Simulation summary

| compound | space group | method | net spin moment [μB per atom] |
|---|---|---|---|
| ordered Hf0.5Ti0.5NiGe2 | P4mm | DFT-r2SCAN | 0.14 |